Computed values

With RPBE//r²SCAN+rVV10, we obtain for the etch step *RuO + *Cl → RuOCl(g) (the Ru is an adatom, and takes Cl from the terrace) on Ru(0001) with 1.0 Cl/nm² on the terrace (1.01 nm² cell) (remark: not checked against measurements; a structure isn't fully relaxed; the open-shell product is less sure) a ΔE$_{rxn}$ (to separated products) of 3.88 eV, a ΔE$_{des}$ of the gaseous product of 3.96 eV and a desorption energy of the gaseous product relative to its most stable adsorbed state found of 4.12 eV. Calculations on CH$_3$NCH* → CH$_3$N* + CH* on Si-terminated CoSi$_2$(111) with optB88-vdW//rev-vdW-DF2 (remark: not checked against measurements) yield an energy change of the surface reaction, each species adsorbed on its own of 1.10 eV. With optB88-vdW//r²SCAN+rVV10, we obtain for the reaction imidazole → N2C3H3* + H* (by N-H scission, with the H going to the surface's N) on clean (100) surface of TiN (1.16 nm² cell) (remark: not checked against measurements) a ΔE$_{rxn}$ (separated reactants → adsorbed products) of -0.66 eV. With RPBE//rev-vdW-DF2, we obtain for breakdown of Mo(OH)Cl$_3$ already adsorbed on molybdenum (110) into MoCl$_3$* and OH* (remark: this method puts whole depositions too far uphill) an energy change of the surface reaction, each species adsorbed on its own of 0.28 eV. Calculations on the reaction O-H* + Ru(EtCp)(dmpd) → O-Ru(dmpd)* + EtCpH (Ru(EtCp)(dmpd) = (2,4-dimethylpentadienyl)(ethylcyclopentadienyl)ruthenium) on OH-covered Cu$_2$O(100) (5.6 bridging OH per nm²), a model for native Cu oxide (1.43 nm² cell) with HSE06-D3(BJ)//r²SCAN+rVV10 (remark: not checked against measurements) yield a ΔE$_{rxn}$ (separated reactants → adsorbed products) of 0.41 eV, a net reaction energy with reactants and products at infinite separation of 1.56 eV, a reaction energy from the separated reactants to the separated products, with the surface annealed of 1.26 eV and an energy required to desorb the gaseous product of 1.15 eV. With HSE06-D3(BJ)//r²SCAN+rVV10, we obtain for the reaction O-H* + Ru(tmm)(CO)3 → O-Ru(CO)3(tmm·H)* (Ru(tmm)(CO)3 = tricarbonyl(trimethylenemethane)ruthenium) at a full inhibitor layer of bis(dimethylamino)dimethylsilane (bound by SiMe2(NMe2)2 + H* → SiC4H12N* + C2H7N; 1.8 per nm²) on amorphous Al2O3 with 7.2 OH per nm² (1.11 nm² cell) (remark: not checked against measurements; one patch of a glass that a learned potential made; the slab has a lower form) a ΔE$_{rxn}$ (separated reactants → adsorbed products) of 0.78 eV. With r²SCAN+rVV10, we obtain for the reaction [C2H3O2]* + Ru(dmbd)(CO)3 → [C2H3O2]Ru(dmbd)(CO)2* + CO (Ru(dmbd)(CO)3 = tricarbonyl(2,3-dimethylbutadiene)ruthenium) at a full inhibitor layer of acetic acid (bound by AcOH + OH* → C2H3O2* + H2O; 0.7 per nm²) on methylated amorphous SiO$_2$ as a model for SiOCH, with 2.8 Si–CH$_3$ nm⁻² and 1.4 OH nm⁻² (1.45 nm² cell) (remark: not checked against measurements; one patch of a glass that a learned potential made; the slab may have a lower form) a ΔE$_{rxn}$ (separated reactants → adsorbed products) of 1.23 eV and a net reaction energy with reactants and products at infinite separation of 1.10 eV. With ωB97M-V//r²SCAN+rVV10 with a CCSD(T) cluster correction, we obtain for the reaction SiHSiH3(g) + H* → SiH2(SiH3)* (insertion in a surface bond) at a surface Si atom on hydrogen-terminated Si(111) surface (1.15 nm² cell) (remark: not checked against measurements; a structure isn't fully relaxed) a reaction energy relative to the separated reactants of -2.88 eV. Calculations on Ta(NH)Br$_4$(ads) → Ta(NH)Br$_3$(ads) + Br(ads) on ε-TaN(10-11) (N termination) with optB88-vdW//rev-vdW-DF2 (remark: this method puts whole depositions too far uphill) yield an energy change of the surface reaction, each species adsorbed on its own of -1.03 eV. Calculations on the reaction Hf(NMe2)4 → C8H23HfN4* + H* (by C-H scission; Hf(NMe2)4 = tetrakis(dimethylamido)hafnium) on clean (110) surface of NiAl (0.92 nm² cell) with RPBE//r²SCAN+rVV10 (remark: not checked against measurements) yield a ΔE$_r$ for forming the adsorbed products from the non-interacting reactants, with the surface annealed of 1.08 eV. Calculations on *SiH$_3$F → *SiH$_2$F + *H on t-WSi$_2$(112) (tetragonal phase, Si-terminated) with optB88-vdW//rev-vdW-DF2 (remark: not checked against measurements) yield an energy change of the surface reaction, each species adsorbed on its own of -1.10 eV. Calculations on the reaction BBB* → B2* + B* on Si-terminated IrSi(011) (axes b < a < c) with RPBE//rev-vdW-DF2 (remark: not checked against measurements) yield an energy change of the surface reaction, each species adsorbed on its own of 0.21 eV. Calculations on the surface step NH* + O* → OH* + N* over Si-terminated Mo$_3$Si(110) with RPBE//rev-vdW-DF2 (remark: not checked against measurements) yield an energy change of the surface reaction, each species adsorbed on its own of 0.46 eV. With RPBE//rev-vdW-DF2, we obtain for the reaction SiHCl3* → SiCl3* + H* on W(110) (remark: not checked against measurements) an energy change of the surface reaction, each species adsorbed on its own of -2.24 eV. With rev-vdW-DF2, we obtain for the reaction cyclo[C(CH3)(O)CHCHCHCH]* → (MeCp)* + O* on Ir(111) (remark: not checked against measurements) an energy change of the surface reaction, each species adsorbed on its own of -0.41 eV. Calculations on CH$_2$CCHC* decomposition to CH$_2$C* + CHC* on an Si-terminated PtSi(011) slab with axes labelled so that b < a < c with rev-vdW-DF2 (remark: not checked against measurements; the surface itself rearranges) yield an energy change of the surface reaction, each species adsorbed on its own of 0.94 eV. Calculations on the elementary step CH$_3$CH(CH$_3$)CH$_3$* + * → CH$_3$CH(CH$_2$)CH$_3$* + H* on Al$_3$Ti(110) with Al termination with rev-vdW-DF2 (remark: not checked against measurements) yield an energy change of the surface reaction, each species adsorbed on its own of 0.57 eV. With r²SCAN+rVV10, we obtain for the reaction Si (adatom) + Al (top layer) → Si (top layer) + Al (adatom) (an adatom's exchange into the top layer) on bare AlAs(110) (1.36 nm² cell) (remark: not checked against measurements) an energy of reaction of 0.01 eV. Calculations on the reaction AlH(N(CH3)3)* → AlH* + N(CH3)3* on Al/Sc-terminated Al3Sc(111) with rev-vdW-DF2 (remark: this method puts whole depositions too far uphill) yield an energy change of the surface reaction, each species adsorbed on its own of 0.01 eV. With rev-vdW-DF2, we obtain for the H-elimination step cyclo[CH(O)CHCHCHCHCH]* → cyclo[CCHCH(O)CHCHCH]* + H* on an Rh(211) slab (remark: not checked against measurements) an energy change of the surface reaction, each species adsorbed on its own of 0.33 eV. Calculations on the reaction AlH2(Cp)* → AlH2* + (Cp)* on Al/Co-terminated CoAl(110) with r²SCAN+rVV10//rev-vdW-DF2 (remark: this method puts whole depositions too far uphill; the slab's lower magnetic state isn't used) yield an energy change of the surface reaction, each species adsorbed on its own of 0.36 eV. With rev-vdW-DF2 on r²SCAN+rVV10 geometries, we obtain for the reaction Si-C + H2S → Si-SH + H-C of one molecule with one Si-C bond in amorphous SiCN:H with a hydrogen content of 39 at.% (simulation cell Si$_{36}$N$_{22}$C$_{28}$H$_{54}$) (at one 1.84 Å bond picked as typical, with the attacked Si bonded to 2 N and 2 C, and the leaving C to 2 H and 2 Si at angles of 106°, 113° and 114° to the bond) (remark: the same calculation in r2SCAN+rVV10 missed its lab check on reaction energies; the glass is a bond-switching model) an energy of the product minus that of the free molecule plus the empty glass of 0.78 eV. With r²SCAN+rVV10//rev-vdW-DF2, we obtain for the reaction CH2C(CH2)O* + O* → CH2C(CH)O* + OH* on Cu(111) (remark: not checked against measurements) an energy change of the surface reaction, each species adsorbed on its own of 0.45 eV. Calculations on Al(C$_2$H$_5$)* + H* → C$_2$H$_6$* + Al* on Al$_3$Ta(110) (Al termination) with rev-vdW-DF2 (remark: this method puts whole depositions too far uphill) yield an energy change of the surface reaction, each species adsorbed on its own of -0.65 eV. Calculations on the reaction Al-N + H2O → Al-OH + H-N of one molecule with one Al-N bond in non-crystalline Al$_3$O$_3$N (at one 1.89 Å bond picked as typical, with the attacked Al bonded to 2 O and 2 N, and the leaving N to 4 Al at angles of 95°, 105° and 127° to the bond) with r²SCAN on r²SCAN+rVV10 geometries (remark: the same calculation in r2SCAN+rVV10 missed its lab check on reaction energies; a learned potential made the glass; other bonds change too; the search is unsure in glasses with a metal; the molecule falls apart with no barrier; the attacked bond doesn't fully break) yield an energy of the product minus that of the free molecule plus the empty glass of 0.71 eV. With rev-vdW-DF2, we obtain for the reaction Al(dmap)I* → AlI* + dmap* on Al-terminated θ-CuAl2(001) (dmap: 1-dimethylamino-2-propoxide) (remark: this method puts whole depositions too far uphill) an energy change of the surface reaction, each species adsorbed on its own of 0.30 eV. Calculations on *SiHCl$_3$ → *SiCl$_3$ + *H on t-MoSi$_2$(112) (tetragonal phase, Si-terminated) with RPBE//rev-vdW-DF2 (remark: not checked against measurements) yield an energy change of the surface reaction, each species adsorbed on its own of -1.19 eV. With RPBE//rev-vdW-DF2, we obtain for the reaction COH* → OH* + C* on Si-terminated MnP-type RhSi(011) (axes b < a < c) (remark: not checked against measurements) an energy change of the surface reaction, each species adsorbed on its own of -0.93 eV. With HSE06-D3(BJ)//r²SCAN+rVV10, we obtain for the reaction [C2H5S]* + HfCl4 → Cl* + [C2H5S]HfCl3 at a full inhibitor layer of ethanethiol (bound by EtSH + OH* → C2H5S* + H2O; 3.3 per nm²), less one molecule per cell, on a-HfO$_2$ with a surface OH coverage of 6.7 per nm² (1.19 nm² cell) (remark: not checked against measurements; in the adsorbed product the ligand only bridges to the surface; one patch of a glass that a learned potential made) a ΔE$_{rxn}$ (separated reactants → adsorbed products) of -1.73 eV. Calculations on the reaction Ir(C2H4)2* → Ir(C2H4)* + C2H4* on Al/Ir-terminated IrAl(110) with r²SCAN+rVV10//rev-vdW-DF2 (remark: this method puts whole depositions too far uphill) yield an energy change of the surface reaction, each species adsorbed on its own of -0.16 eV. With HSE06-D3(BJ)//r²SCAN+rVV10, we obtain for the reaction H* + H* → H2(g) (recombinative desorption) at two neighbouring top atoms (Ga-H and Ga-H) on H-covered GaN(0001), with one In atom in the nearest like top site that isn't bonded to the site (H on three top atoms in four, 1.05 nm² cell) (remark: not checked against measurements) a reaction energy with products at infinite separation of 2.57 eV. With r²SCAN+rVV10, we obtain for the reaction O-H* + MoCl5 → O-MoCl4* + HCl at a full inhibitor layer of aniline (bound by aniline + OH* → C6H6N* + H2O; 2.3 per nm²) on hydroxylated m-ZrO$_2$(-111) surface (4.5 bridging OH/nm²) (1.33 nm² cell) (remark: not checked against measurements; the separated products may be too high) a net reaction energy with reactants and products at infinite separation of -0.95 eV.